Simulation summary

With r²SCAN+rVV10, we obtain for the reaction SiH2Cl* → SiHCl* + H* (decomposition of an adsorbed fragment; the group's H moves to a surface Si atom that is three or more bonds from its site, and its Si atom bonds to a surface C atom that is two bonds from its site) at the two atoms of one dimer (Si-SiH2Cl and Si-Cl) on otherwise clean Si(001)-2×1 with one C atom in the nearest like top site not bonded to the site (2.36 nm² cell) (remark: the reference surface relaxed to a lower form) a d(H–Si) at the TS (bond formed) of 1.64 Å, a d(Si–C) at the TS (bond formed) of 3.12 Å, a R(Si-H) in the transition-state geometry, bond broken of 1.85 Å and a lower bound on the size of the imaginary frequency along the reaction coordinate at the TS of 396 1/cm.

With r²SCAN+rVV10, we obtain for the reaction SiH4(g) + Cl* → H* + SiH3Cl(g) (exchange with a surface group; the two bonds swap partners) at a surface Si atom that is rebonded to a step on Cl-covered Si(001)-2×1 with rebonded SB steps (4.73 nm² cell) a d(H–Si) at the TS (bond formed) of 1.61 Å, a d(Si–Cl) at the TS (bond formed) of 2.52 Å, a R(H-Si) in the transition-state geometry, bond broken of 1.67 Å, a R(Si-Cl) in the transition-state geometry, bond broken of 2.52 Å and a lower bound on the size of the imaginary frequency along the reaction coordinate at the TS of 254 1/cm.

Calculations on the reaction C3H9Si* + H2O → C3H10Si + OH* at a full inhibitor layer of chlorotrimethylsilane (bound by SiMe3Cl → SiC3H9* + Cl*; 2.0 per nm²) on bare W(110) (1.48 nm² cell) with r²SCAN+rVV10 yield a dTS(H–Si) of the bond formed in the reaction of 2.91 Å, an O–H separation at the saddle point for the bond that breaks of 1.28 Å, a Si-W interatomic distance at the TS geometry (min. of 3 bonds broken in the reaction) of 2.59 Å, a longest silicon–tungsten distance in the transition state among the 3 such bonds broken in the reaction of 2.86 Å, a C-W interatomic distance at the TS geometry (shorter of two bonds broken in the reaction) of 2.62 Å and a carbon–tungsten distance in the transition state for the longer of the two such bonds broken in the reaction of 2.70 Å.

With r²SCAN+rVV10, we obtain for the reaction SiH2* → SiH* + H* (decomposition of an adsorbed fragment; the group's H moves to a surface Si atom that is bonded to its site) bridging neighbouring atoms of two dimers in one row (Si and Si) on otherwise pristine Si(001)-2×1 surface except for one P atom located just underneath the site (2.36 nm² cell) a d(H–Si) at the TS (bond formed) of 2.28 Å, a R(Si-H) in the transition-state geometry, bond broken of 1.55 Å and a lower bound on the size of the imaginary frequency along the reaction coordinate at the TS of 203 1/cm.